Simulation summary

compound	functional	remark	saddle-point energy for permeation through the sheet, relative to an adatom on the pristine sheet [eV]
one Mo atom on a free-standing 1H-MoS2 monolayer with an S tetravacancy, two adjacent sites vacant in both the top and bottom faces	rev-vdW-DF2 on r2SCAN+rVV10 geometries	the same calculation in r2SCAN+rVV10 missed its lab check	-2.11